First-principles data

Cd2Hg2ZnS5 in R3m, no. 160 by r²SCAN+D3(BJ)-ATM+SOC => directionally averaged hole effective mass (harmonic mean) 0.404 mₑ
Sc5YN6 in P2/m by rMS-RPBEl (remark: doubtful: the gap is so narrow that the bands may be inverted) => directionally averaged hole effective mass (harmonic mean) 0.348 mₑ
SrPb3Ga4O10 in P1, no. 1 by MS-B86bl => directionally averaged hole effective mass (harmonic mean) 1.469 mₑ
Mg2CdZnSe4 in Pmm2 by DFT-PBEsol (remark: doubtful) => directionally averaged hole effective mass (harmonic mean) 0.376 mₑ